H₄MnSOCl₂ (C2, monoclinic)
functional: r²SCAN+D3(BJ)
O–neighbour distance averaged over the 2 closest atoms: 0.971 Å
S–neighbour distance averaged over the 2 closest atoms: 1.347 Å

Si₂OSe₃ (C2/m, monoclinic)
functional: HSE06+D3
O–neighbour distance averaged over the 2 closest atoms: 1.683 Å

CaRu₂SO₅ (Cm, monoclinic)
functional: DFT (PBEsol)
O–neighbour distance averaged over the 2 closest atoms: 1.939 Å
S–neighbour distance averaged over the 2 closest atoms: 2.268 Å